Computed values

1. Zr₃S₄Te₂ [P-3m1], biaxially strained by -1% in the (0001) plane: r2SCAN+rVV10 (remark: without LO-TO splitting) highest Γ-point phonon frequency 330 cm-1
2. Au₂CdSiSe₃Te [Cm]: DFT-HSE06 average nearest-neighbor distance at the 4-coordinate Au site 2.689 Å